| Crystal | Method | Remark | Reaction energy (each species adsorbed separately) [eV] |
|---|---|---|---|
| elementary step CH₃CCH* → CH₃CC* + H* at the Hf/N-terminated (100) surface of HfN | RPBE//rev-vdW-DF2 | not checked against measurements | 0.06 |